Formula	Space group	Functional	Mean distance from Nb to its 2 nearest neighbours [Å]
Nb₂V₃Tl	Amm2, no. 38	r²SCAN	2.614